Computed values

1. the gas-phase dissociative electron attachment e⁻ + RuCl2Br → RuCl2⁻ + Br: B2GP-PLYP-D3(BJ)//ωB97X-D3(BJ) (remark: not checked against measurements) reaction threshold energy from thermochemistry at 0 K -0.67 eV
2. gas-phase reaction e + AsOI → AsO + I⁺ + 2e: PBE0-D3(BJ)//ωB97X-D3(BJ) (remark: not checked against measurements) reaction threshold energy from thermochemistry at 0 K 12.65 eV
3. formation of the InBr⁺/H⁻ ion pair in electron collisions with free InHBr molecules: CCSD(T)//ωB97X-D3(BJ) (remark: not checked against measurements) reaction threshold energy from thermochemistry at 0 K 9.29 eV
4. the gas-phase dissociative ionization e⁻ + RhF2Cl → RhFCl⁺ + F + 2 e⁻: r2SCAN-D4//ωB97X-D3(BJ) (remark: not checked against measurements; a ground state's spin is unsure) reaction threshold energy from thermochemistry at 0 K 13.64 eV